{"compound": "CaLaPt2", "space_group": "Fm-3m", "method": "r2SCAN", "lanthanum 5d occupation number per atom": 2.3, "band center ε_5d − EF of occupied La states [eV]": -3.11, "lanthanum 4f occupation number per atom": 0.2, "band center ε_4f − EF of occupied La states [eV]": -2.69, "platinum 5d occupation number per atom": 9.2, "band center ε_5d − EF of occupied Pt states [eV]": -3.11}
{"compound": "AmBa3O9Ta2", "space_group": "P-3m1, No. 164", "method": "r2SCAN", "barium 5p occupation number per atom": 5.9, "band center ε_5p − EF of occupied Ba states [eV]": -14.58, "americium 6d occupation number per atom": 1.1, "band center ε_6d − EF of occupied Am states [eV]": -5.91, "americium 5f occupation number per atom": 6.7, "band center ε_5f − EF of occupied Am states [eV]": -0.33}
{"compound": "Ba3Zn9In2", "space_group": "Immm", "method": "r2SCAN", "barium 5p occupation number per atom": 6.0, "band center ε_5p − EF of occupied Ba states [eV]": -13.65, "zinc 3d occupation number per atom": 10, "band center ε_3d − EF of occupied Zn states [eV]": -7.41, "indium 5s occupation number per atom": 1.6, "band center ε_5s − EF of occupied In states [eV]": -5.48}
{"compound": "Mg2OSc6", "space_group": "Fm-3m, No. 225", "method": "r2SCAN", "scandium 3d occupation number per atom": 1.9, "band center ε_3d − EF of occupied Sc states [eV]": -0.95, "oxygen 2p occupation number per atom": 5.0, "band center ε_2p − EF of occupied O states [eV]": -6.77}
{"compound": "ordered Ta0.5Nb0.5Pd3", "space_group": "Pmm2, No. 25", "method": "r2SCAN", "tantalum 5d occupation number per atom": 3.7, "band center ε_5d − EF of occupied Ta states [eV]": -3.13, "niobium 4d occupation number per atom": 4.0, "band center ε_4d − EF of occupied Nb states [eV]": -2.94, "palladium 4d occupation number per atom": 9.2, "band center ε_4d − EF of occupied Pd states [eV]": -3.54}
{"compound": "FeMo2O8Pb", "space_group": "C2/m, No. 12", "method": "r²SCAN+U", "lead 6s occupation number per atom": 1.9, "barycentre of the filled part of the Pb 6s band referenced to the valence band edge Ev [eV]": -7.26, "lead 6p occupation number per atom": 0.7, "barycentre of the filled part of the Pb 6p band referenced to the valence band edge Ev [eV]": -5.22, "iron 3d occupation number per atom": 6.1, "barycentre of the filled part of the Fe 3d band referenced to the valence band edge Ev [eV]": -3.52}
{"compound": "Cu4Na2S3", "space_group": "C2/m, No. 12", "method": "r2SCAN", "copper 3d occupation number per atom": 9.8, "barycentre of the filled part of the Cu 3d band referenced to the valence band edge Ev [eV]": -2.90, "sulfur 3p occupation number per atom": 5.1, "barycentre of the filled part of the S 3p band referenced to the valence band edge Ev [eV]": -4.27}
{"compound": "GaRhSn", "space_group": "F-43m, No. 216", "method": "r2SCAN", "tin 5s occupation number per atom": 1.2, "band center ε_5s − EF of occupied Sn states [eV]": -7.92, "tin 5p occupation number per atom": 2.4, "band center ε_5p − EF of occupied Sn states [eV]": -3.64}
{"compound": "Au2Mg8Ni", "space_group": "C2/m, No. 12", "method": "r2SCAN", "nickel 3d occupation number per atom": 9.2, "band center ε_3d − EF of occupied Ni states [eV]": -1.49, "gold 5d occupation number per atom": 9.8, "band center ε_5d − EF of occupied Au states [eV]": -5.25}
{"compound": "Au5GaIn2", "space_group": "P1, No. 1", "method": "r2SCAN", "gallium 4s occupation number per atom": 1.4, "band center ε_4s − EF of occupied Ga states [eV]": -6.11, "gallium 4p occupation number per atom": 2.1, "band center ε_4p − EF of occupied Ga states [eV]": -4.13}
{"compound": "PtRuSb6", "space_group": "C2/m, No. 12", "method": "r²SCAN+rVV10", "ruthenium 4d occupation number per atom": 7.6, "band center ε_4d − EF of occupied Ru states [eV]": -2.54, "platinum 5d occupation number per atom": 8.9, "band center ε_5d − EF of occupied Pt states [eV]": -4.52, "antimony 5s occupation number per atom": 1.7, "band center ε_5s − EF of occupied Sb states [eV]": -9.74}
{"compound": "La3N11Si6", "space_group": "P4bm, No. 100", "method": "r2SCAN", "nitrogen 2p occupation number per atom": 4.4, "barycentre of the filled part of the N 2p band referenced to the valence band edge Ev [eV]": -3.01}
{"compound": "In4Pt4Y3", "space_group": "Immm, No. 71", "method": "r2SCAN", "indium 5p occupation number per atom": 2.1, "band center ε_5p − EF of occupied In states [eV]": -3.26}
{"compound": "Cu3Ga2Sr2", "space_group": "C2/m, No. 12", "method": "r2SCAN", "copper 3d occupation number per atom": 9.8, "band center ε_3d − EF of occupied Cu states [eV]": -3.10, "gallium 4s occupation number per atom": 1.5, "band center ε_4s − EF of occupied Ga states [eV]": -6.33, "gallium 4p occupation number per atom": 3.0, "band center ε_4p − EF of occupied Ga states [eV]": -2.33}
{"compound": "CIn2Ti2", "space_group": "R-3m, No. 166", "method": "r2SCAN", "titanium 3d occupation number per atom": 2.8, "band center ε_3d − EF of occupied Ti states [eV]": -2.25, "indium 5s occupation number per atom": 1.2, "band center ε_5s − EF of occupied In states [eV]": -5.31, "indium 5p occupation number per atom": 2.1, "band center ε_5p − EF of occupied In states [eV]": -2.99}
{"compound": "CdRb2S4Si", "space_group": "Fddd, No. 70", "method": "r²SCAN+rVV10", "rubidium 4p occupation number per atom": 6.0, "barycentre of the filled part of the Rb 4p band referenced to the valence band edge Ev [eV]": -10.72, "cadmium 4d occupation number per atom": 10, "barycentre of the filled part of the Cd 4d band referenced to the valence band edge Ev [eV]": -7.86, "silicon 3p occupation number per atom": 2.2, "sulfur 3p occupation number per atom": 4.9}
{"compound": "LaCrTaO6", "space_group": "P-31c", "method": "r²SCAN+U", "lanthanum 5d occupation number per atom": 1.0, "barycentre of the filled part of the La 5d band referenced to the valence band edge Ev [eV]": -3.44, "lanthanum 4f occupation number per atom": 0.2, "barycentre of the filled part of the La 4f band referenced to the valence band edge Ev [eV]": -2.32, "chromium 3d occupation number per atom": 3.9, "barycentre of the filled part of the Cr 3d band referenced to the valence band edge Ev [eV]": -3.14}
{"compound": "CsCdVBr6", "space_group": "C2", "method": "r²SCAN+U+rVV10", "bromine 4p occupation number per atom": 5.5, "barycentre of the filled part of the Br 4p band referenced to the valence band edge Ev [eV]": -1.64}
{"compound": "ordered Ba0.25Sr1.75CuCoO6", "space_group": "Cm, No. 8", "method": "r²SCAN+U", "barium 5p occupation number per atom": 5.9, "band center ε_5p − EF of occupied Ba states [eV]": -9.86, "copper 3d occupation number per atom": 8.9, "band center ε_3d − EF of occupied Cu states [eV]": -3.39, "cobalt 3d occupation number per atom": 6.8, "band center ε_3d − EF of occupied Co states [eV]": -4.77}
{"compound": "Ag2BaIn5", "space_group": "Immm, No. 71", "method": "r2SCAN", "barium 5p occupation number per atom": 6.0, "band center ε_5p − EF of occupied Ba states [eV]": -14.14, "silver 4d occupation number per atom": 9.8, "band center ε_4d − EF of occupied Ag states [eV]": -5.42, "indium 5s occupation number per atom": 1.3, "band center ε_5s − EF of occupied In states [eV]": -5.37}
{"compound": "LaPt4Zn", "space_group": "P-6m2, No. 187", "method": "r2SCAN", "lanthanum 5d occupation number per atom": 2.1, "band center ε_5d − EF of occupied La states [eV]": -3.39, "lanthanum 4f occupation number per atom": 0.2, "band center ε_4f − EF of occupied La states [eV]": -2.27, "platinum 5d occupation number per atom": 9.0, "band center ε_5d − EF of occupied Pt states [eV]": -3.35}
{"compound": "AgNb3S8V", "space_group": "R3m, No. 160", "method": "r²SCAN+rVV10", "silver 4d occupation number per atom": 9.8, "band center ε_4d − EF of occupied Ag states [eV]": -4.52, "niobium 4d occupation number per atom": 4.1, "vanadium 3d occupation number per atom": 3.7, "band center ε_3d − EF of occupied V states [eV]": -2.63, "sulfur 3p occupation number per atom": 4.4}
{"compound": "LaScPt2Cu", "space_group": "I-4m2", "method": "r2SCAN", "platinum 5d occupation number per atom": 9.0, "band center ε_5d − EF of occupied Pt states [eV]": -3.59, "copper 3d occupation number per atom": 9.7, "band center ε_3d − EF of occupied Cu states [eV]": -2.79}
{"compound": "Al2Fr2Sb3", "space_group": "C2/m, No. 12", "method": "r²SCAN+rVV10", "aluminum 3p occupation number per atom": 1.9, "antimony 5s occupation number per atom": 1.6, "band center ε_5s − EF of occupied Sb states [eV]": -9.56, "antimony 5p occupation number per atom": 3.8, "band center ε_5p − EF of occupied Sb states [eV]": -2.81}
{"compound": "AlFe2Ni5", "space_group": "I4/mmm, No. 139", "method": "r2SCAN", "iron 3d occupation number per atom": 6.7, "band center ε_3d − EF of occupied Fe states [eV]": -3.09, "nickel 3d occupation number per atom": 8.9, "band center ε_3d − EF of occupied Ni states [eV]": -2.19, "aluminum 3p occupation number per atom": 2.6, "band center ε_3p − EF of occupied Al states [eV]": -4.31}
{"compound": "BiSn2Ti8", "space_group": "C2/m, No. 12", "method": "r2SCAN", "titanium 3d occupation number per atom": 3.0, "band center ε_3d − EF of occupied Ti states [eV]": -1.32, "tin 5s occupation number per atom": 1.4, "band center ε_5s − EF of occupied Sn states [eV]": -8.19, "tin 5p occupation number per atom": 3.2, "band center ε_5p − EF of occupied Sn states [eV]": -3.05}
{"compound": "C14H14ClN", "space_group": "P-1, No. 2", "method": "r²SCAN+rVV10", "chlorine 3p occupation number per atom": 5.1, "barycentre of the filled part of the Cl 3p band referenced to the valence band edge Ev [eV]": -3.16}
{"compound": "AgCu3Sn4Sr2", "space_group": "P-4m2, No. 115", "method": "r2SCAN", "tin 5p occupation number per atom": 3.3, "band center ε_5p − EF of occupied Sn states [eV]": -2.55}
{"compound": "CdS", "space_group": "P63mc", "method": "r²SCAN+rVV10", "cadmium 4d occupation number per atom": 10, "barycentre of the filled part of the Cd 4d band referenced to the valence band edge Ev [eV]": -7.55, "sulfur 3p occupation number per atom": 5.2, "barycentre of the filled part of the S 3p band referenced to the valence band edge Ev [eV]": -2.02}
{"compound": "La3Ni3Sn", "space_group": "P63/m, No. 176", "method": "r2SCAN", "lanthanum 5d occupation number per atom": 2.2, "band center ε_5d − EF of occupied La states [eV]": -1.76, "lanthanum 4f occupation number per atom": 0.2, "band center ε_4f − EF of occupied La states [eV]": -1.35, "nickel 3d occupation number per atom": 8.8, "band center ε_3d − EF of occupied Ni states [eV]": -1.87}
{"compound": "MnNiTe3", "space_group": "R-3, No. 148", "method": "r2SCAN", "tellurium 5p occupation number per atom": 4.4, "band center ε_5p − EF of occupied Te states [eV]": -3.30}
{"compound": "MnP-type AsFe", "method": "r2SCAN", "iron 3d occupation number per atom": 6.9, "band center ε_3d − EF of occupied Fe states [eV]": -2.35, "arsenic 4s occupation number per atom": 1.7, "band center ε_4s − EF of occupied As states [eV]": -11.89, "arsenic 4p occupation number per atom": 3.7, "band center ε_4p − EF of occupied As states [eV]": -4.35}